Simulation summary

hexagonal GeSe (P63/mmc), external pressure of 0.5 GPa | DFT (PBEsol) | density of states within about 0.2 eV of the Fermi level 0.170 states/eV per atom | mean Fermi velocity 6.943 10⁵ m/s